First-principles data

Sb substituting for Ru in amorphous Ru50Ti50, averaged over sites
functional: RPBE on r2SCAN geometries
remark: not checked against measurements; a learned potential made the glass; some hops end in hardly any well; sites were chosen for an easy hop of the host's atom
energy barrier for hopping into an adjacent Ru vacancy: 0.40 eV

monoclinic ZrO2, Pd_{Zr} defect, M_tot = 0 μ_B at q = -2, M_tot = 1 μ_B at q = -3
functional: HSE06 + one-dimensional multiphonon theory
remark: other routes probably dominate; such values missed their lab check badly, and real capture can be far faster
direct multiphonon electron capture cross-section at 300 K, charge state -2: 4e-21 cm²
direct multiphonon electron capture cross-section at 150 K, charge state -2: 3.6e-22 cm²
direct multiphonon electron capture cross-section at 450 K, charge state -2: 1.1e-20 cm²
direct multiphonon electron capture coefficient at 300 K for the defect in charge state -2: 2.7e-14 cm³/s
thermal activation energy of σn near 300 K, electron capture at q = -2: 0.07 eV

one N atom on free-standing graphene with a divacancy, where it lands
functional: RPBE-D3(0) on r2SCAN+rVV10 geometries
remark: bonds of the sheet break open; the spin state depends on the k-mesh
total spin magnetic moment: 0.00 μB

MgO, Li_{Mg}-N_{O} associate, charge +1, spin 1/2, about C1 symmetry, nucleus: Li with 1 N at 1.90 Å and 5 O at 1.92 to 2.30 Å, part of the defect, 1.9 Å from the atom with the most spin
functional: HSE
remark: this charge is never the stable one
isotropic hyperfine constant a(⁷Li): -2.36 MHz
anisotropic ⁷Li hyperfine constant b (A∥ = a + 2b): 2.62 MHz
⁷Li quadrupolar coupling constant CQ: 0.18 MHz
site spin magnetisation (Voronoi-cell integration): -0.002 electrons
integrated p spin density inside the atomic PAW sphere: -0.001 electrons

Ir(111)-(2×2) with 0.25 ML of O in fcc sites, Si atom (in C2H6ClSi; bonded to 2 C and Cl, and to O of the surface) of reacted SiMe2Cl2 (split into C2H6ClSi (on Ir and O) and Cl (on Ir)), θ = 0.98 nm⁻²
functional: r2SCAN ΔSCF on r2SCAN+rVV10 geometries
remark: not checked against measurements; other products may be lower
core-level Si 2p3/2 binding-energy shift (relative to Si bonded to 2 C and 2 Cl in gaseous SiMe2Cl2, after adding the adsorbate-free surface's work function): -1.70 eV
initial-state part of the Si 2p3/2 shift (relative to Si bonded to 2 C and 2 Cl in gaseous SiMe2Cl2, after adding the adsorbate-free surface's work function): 0.18 eV
final-state (screening) part of the Si 2p3/2 shift (relative to Si bonded to 2 C and 2 Cl in gaseous SiMe2Cl2, after adding the adsorbate-free surface's work function): -1.88 eV

bare silicon (111) in the adatom and rest-atom (2×2) reconstruction, C atom (in CH3; bonded to 3 H, and to Si of the surface) of reacted AlMe2Cl (split into CH3AlCl (on Si) and CH3 (on Si)), θ = 0.65 nm⁻²
functional: HSE06 ΔSCF on r2SCAN+rVV10 geometries
remark: its lab check passed, but had no case like this; the real surface's full reconstruction is left out; other products may be lower
C 1s core ionization energy (relative to the vacuum level of the surface with no adsorbate, calibrated using one experimental peak): 288.94 eV

molybdenite (MoS2) (P6_3/mmc), C_{S}-F_{S} associate, 2H, expt. lattice, q = 0, defect point group C_3v
functional: HSE
⟨d(C–Mo)⟩ over 3 Mo neighbors of the defect C: 1.993 Å
⟨d(F–Mo)⟩ over 3 Mo neighbors of the defect F: 2.279 Å

beta-MoSi2, Au_{i} defect
functional: HSE
remark: an unsure finite-size correction; a lower state may be missing; spin-orbit coupling matters here, and is left out; less sure for a partly filled d or f shell; this method missed its lab check
(+1/−1) level relative to the valence band maximum: 0.41 eV
(+1/−1) level's depth below the conduction band minimum: 0.13 eV

gas-phase oxidative addition Pt(CH3)2(cod) + CH3CH2I → Pt(C2H5)(CH3)2(cod)I, cod: 1,5-cyclooctadiene
functional: PW6B95-D3(BJ)//ωB97X-D3(BJ)
remark: the same calculation in ωB97M-V missed its lab check on activation energies; backside and radical paths weren't searched
enthalpy of activation at 298 K (singlet pathway, from separated reactants): 142.0 kJ/mol

amorphous In-Ga-Zn-O (In:Ga:Zn = 3:1:1), O atom (bonded to 1 In, 1 Ga and 1 Zn; 2.97 Å from the defect) at an O vacancy holding one H (charge -1; as H on metal; the missing O was bonded to 4 In; nearest metals In at 2.2 Å, In at 2.3 Å, In at 2.5 Å, In at 2.6 Å and Ga at 3.5 Å)
functional: LAK on r2SCAN geometries
remark: such values missed their lab check; a learned potential made the glass; it may ionize in a larger cell; metals trap two of the electrons, and in HSE06 such forms are almost never as stable as charge +1
¹⁷O NMR quadrupolar coupling parameter C_Q: 5.69 MHz

Si4O5N2 on Si(001), O atom (bonded to 2 Si at 1.64 to 1.70 Å with an angle of 152°; 2.5 Å from the defect's centre; 2.7 Å into the amorphous Si4O5N2 from the interface) at an O vacancy with added F (charge +1; 0.3 Å into the amorphous Si4O5N2 from the interface) in a stack
functional: HSE06 ΔSCF
remark: atoms' shifts narrowly missed their lab check; one small model of the interface
O 1s core-level shift relative to the same atom in the defect-free structure: 0.95 eV

B(OH)2-OSi(OH)3 + HF2⁻ reaction in water (B–O cleavage, borosilicate glass cluster model), 1 explicit waters beyond the reactants, c(etchant) = 1 mol/L, associative
functional: PBE0-D3(BJ)/SMD//B3LYP-D4
remark: this method missed its lab check; with so few waters the barrier may be far off
activation free energy at 25 °C (largest rise from the reactants or any earlier minimum): 50.8 kJ/mol
decadic logarithm of the Eyring–Polanyi rate per bond in s⁻¹ at 25 °C with etchant at 1 mol dm⁻³: 3.9